Simulation summary

According to HSE, O₆PSr₃ (Cmc2₁, orthorhombic) has a computed E_g^dir of 2.52 eV. At the HSE level, LiPaScSe₄ (Imma, orthorhombic) shows a computed E_g^dir of 1.74 eV. At the GW (G₀W₀@r²SCAN) level, AgVO2(SeO3) (Pbcm) shows a computed E_g^dir of 2.19 eV, a quasiparticle renormalization factor Z at the VBM of 0.72, a Z_CBM of 0.70, a computed E_g (with SOC) of 2.15 eV and a computed E_g^dir (with SOC) of 2.15 eV. At the HSE level, C14H20CoN18S2 (P-1) shows a computed E_g^dir of 3.74 eV. According to HSE, Mg₄Mn₉O₁₃ (R3m, rhombohedral) has a computed E_g^dir of 3.28 eV. At the HSE level, C₁₂H₈O₄ (P1̄, triclinic) shows a computed E_g^dir of 3.19 eV and a computed E_g (with SOC) of 3.13 eV. According to HSE, CaHoCuS3 (Cmcm) (remark: 4f levels left out) has a computed E_g^dir of 2.44 eV. At the r²SCAN+rVV10 level, BrCdCl₂ (P1̄, triclinic) shows a computed E_g^dir of 1.67 eV. According to HSE, CdF₄Sr (I4₁/a, tetragonal) has a computed E_g^dir of 6.46 eV and a computed E_g (with SOC) of 6.42 eV. At the HSE level, BaRuIrO6 (P312) shows a computed E_g^dir of 1.87 eV. At the HSE level, CaZnF4 (I41/amd) shows a computed E_g^dir of 7.33 eV and a computed E_g (with SOC) of 7.31 eV. At the HSE level, F₆HgZr (Fm3̄m, cubic) shows a computed E_g^dir of 6.57 eV, a computed E_g (with SOC) of 5.85 eV and a computed E_g^dir (with SOC) of 6.39 eV. At the HSE level, CuO₇V₂Zn (C2, monoclinic) shows a computed E_g^dir of 3.60 eV. According to HSE, Cu₂HfS₂Se (C2/m, monoclinic) has a computed E_g^dir of 1.56 eV, a computed E_g (with SOC) of 1.47 eV and a computed E_g^dir (with SOC) of 1.56 eV. According to HSE, C₁₂H₈F₂N₂ (P2₁/c, monoclinic) has a computed E_g^dir of 3.14 eV and a computed E_g (with SOC) of 3.10 eV. At the r²SCAN level, O₁₂PuRb₂Ta₃ (R3̄m, rhombohedral) shows a computed E_g^dir of 1.50 eV and a computed E_g (with SOC) of 1.27 eV. At the HSE level, melilite-type Be₂Gd₂GeO₇ shows a computed E_g^dir of 6.33 eV. According to HSE, RuXeF7 (P21/c) has a computed E_g^dir of 3.59 eV. According to HSE, BiCl₆LiSn (P3̄1c, trigonal) has a computed E_g^dir of 3.34 eV, a computed E_g (with SOC) of 2.28 eV and a computed E_g^dir (with SOC) of 2.28 eV. According to HSE, rubidium hexafluorotantalate (R3̄, rhombohedral) has a computed E_g^dir of 8.67 eV, a computed E_g (with SOC) of 8.54 eV and a computed E_g^dir (with SOC) of 8.57 eV. According to HSE, LiO₂Sb (P2₁/c, monoclinic) has a computed E_g^dir of 4.34 eV, a computed E_g (with SOC) of 4.16 eV and a computed E_g^dir (with SOC) of 4.33 eV. According to HSE, cesium manganate (Pnma, orthorhombic) has a computed E_g^dir of 1.97 eV. According to r²SCAN+U+rVV10, Tl2GaVCl6 (P-1) has a computed E_g^dir of 1.15 eV and a computed E_g (with SOC) of 1.12 eV. At the HSE level, C₉H₁₁CdCl₂NO₆ (P1̄, triclinic) shows a computed E_g^dir of 4.27 eV and a computed E_g (with SOC) of 4.24 eV. At the GW (G₀W₀@r²SCAN) level, calcium metavanadate (C2/c, monoclinic) shows a computed E_g^dir of 5.63 eV, a quasiparticle renormalization factor Z at the VBM of 0.73 and a Z_CBM of 0.74. At the HSE level, Al₂CuITe₃ (Cm, monoclinic) shows a computed E_g^dir of 2.04 eV, a computed E_g (with SOC) of 1.92 eV and a computed E_g^dir (with SOC) of 1.96 eV. According to HSE, Br₈K₃PbRb₃ (R3̄m, rhombohedral) has a computed E_g^dir of 4.89 eV, a computed E_g (with SOC) of 4.13 eV and a computed E_g^dir (with SOC) of 4.25 eV. At the HSE level, FeK₂Np₃O₁₂ (C2/m, monoclinic) shows a computed E_g^dir of 2.73 eV. According to r²SCAN, Bi₃LiS₅ (C2/m, monoclinic) has a computed E_g^dir of 1.52 eV and a computed E_g (with SOC) of 0.81 eV. According to HSE, Zn3Ni2Mn4O12 (C2/c) has a computed E_g^dir of 1.91 eV. According to HSE, FeGeMgO₄ (Imma, orthorhombic) has a computed E_g^dir of 2.58 eV. At the HSE level, C₃H₆Cl₄N₃O₂P₃ (Cmc2₁, orthorhombic) shows a computed E_g^dir of 5.77 eV and a computed E_g (with SOC) of 5.77 eV.